First-principles data

Q: What does GAM give for CdHg3Te4 in Pmn21, orthorhombic?
A: The energy of formation is -0.13 eV per atom.